DFT (r2SCAN) run on Cu3SbSe4 in Pmn21, neutral Cu vacancy finished: change of the net moment by a vacancy = 0.00 μB
DFT (r2SCAN) run on (01-11) trigonal LiSr17Cu18P18 surface in P3m1 finished: surface energy = 0.99 J/m²
DFT (r2SCAN) run on tetragonal Ta2Ir in P4_2/mnm finished: volume = 16.6 Å³ per atom
DFT (r2SCAN) run on trigonal Hf9S17 in P3m1 finished: energy of formation = -1.71 eV per atom